First-principles data

Formula, Symmetry, Functional, Remark, Energy relative to the composition-weighted average of InGaTe2 and InGaS2 in their I4/mcm forms [meV atom⁻¹]
ordered In0.5Ga0.5Te0.5S0.5, "Ima2, no. 46", DFT (PBEsol), doubtful: the cell and its end members may not have kept one structure, 24.33